hydroxylated α-cristobalite SiO2(101) (4.9 OH/nm², single silanols), etch step (*O)2SiF2 + HCl(g) + NH3(g) → (*O)SiClF2 + *OH + NH3(g) (HCl breaking the Si-O back bond, with NH3 as the proton's relay; once the site has reacted with 1 HF), periodic slab with a lateral area of 1.63 nm² by HSE06-D3(BJ)//r2SCAN+rVV10 (remark: r2SCAN+rVV10 missed its lab check on barriers; a better way to the gas may need less; a higher saddle may lie on the way; a proton is already shared or passed in the adsorbed state; the saddle covers only a later part of the step) -> overall barrier (largest rise from any state to a later one, desorption included) 2.11 eV